Computed values

VASP (PBE) predicts that the neutral OV center in 3C-SiC with Sn at the side site and C at the back site under (−1, −1, +0.5)% strain has a longitudinal zero-field splitting of 2306 MHz, an E of 340 MHz and a contact hyperfine parameter a for ¹³C on site C1 of 59.4 MHz.